Calculated properties

r²SCAN predicts that Sr$_3$IrIn$_3$ [C2/m, No. 12] has a total DOS at the Fermi energy calculated with SOC of 0.61 per eV per atom.
r²SCAN predicts that LaCoSn3 [Cmmm] has a total DOS at the Fermi energy calculated with SOC of 0.51 per eV per atom.
r²SCAN gives HfNb$_2$ [I4/mmm, No. 139] a total DOS at the Fermi energy calculated with SOC of 1.32 per eV per atom and a binding energy per atom relative to free atoms (SOC included) of 6.21 eV per atom.
r²SCAN predicts that Ti$_3$Ir$_4$Al$_8$ [Fm-3m, No. 225] has a total DOS at the Fermi energy calculated with SOC of 0.36 per eV per atom and a binding energy per atom relative to free atoms (SOC included) of 5.44 eV per atom.
r²SCAN gives MgPd$_4$Sb$_2$ [P4/mmm, No. 123] a total DOS at the Fermi energy calculated with SOC of 0.44 per eV per atom.
r²SCAN predicts that U$_6$Fe$_{16}$Si$_7$ [Fm-3m, No. 225] has a total DOS at the Fermi energy calculated with SOC of 1.00 per eV per atom.
r²SCAN predicts that Ca8CdTl2 [C2/m] has a total DOS at the Fermi energy calculated with SOC of 0.39 per eV per atom.
r²SCAN gives HfNbZn [Amm2, No. 38] a total DOS at the Fermi energy calculated with SOC of 0.86 per eV per atom and a binding energy per atom relative to free atoms (SOC included) of 4.70 eV per atom.
r²SCAN gives WRu$_3$ [Pmm2, No. 25] a total DOS at the Fermi energy calculated with SOC of 0.85 per eV per atom and a binding energy per atom relative to free atoms (SOC included) of 6.48 eV per atom.
r²SCAN+U+rVV10 gives AgPb$_2$MnCl$_8$ [P2/m, No. 10] a total DOS at the Fermi energy calculated with SOC of 0.34 per eV per atom.
r²SCAN predicts that SrMg$_4$Ir [Pmma, No. 51] has a total DOS at the Fermi energy calculated with SOC of 0.48 per eV per atom.
r²SCAN predicts that SrAuIn$_4$ [Pmma, No. 51] has a total DOS at the Fermi energy calculated with SOC of 0.41 per eV per atom.